Simulation summary

r²SCAN+U run on lithium metatitanate (Li₂TiO₃) (C2/c) finished: energy of formation = -2.9 eV/atom; vs measured: Li2TiO3 (A): formation enthalpy -1670.7 kJ/mol, or -2.8859 eV/atom (298 K)
DFT-r2SCAN run on NaSrLaZn3O6 (Pna21) finished: energy of formation = -2.3 eV/atom
r²SCAN+rVV10 run on (OF₃)(PF₆) (P6₃) finished: energy of formation = -1.5 eV/atom
DFT-r2SCAN run on ZnAl₂Si₄P₂S (R3m) finished: energy of formation = -0.5 eV/atom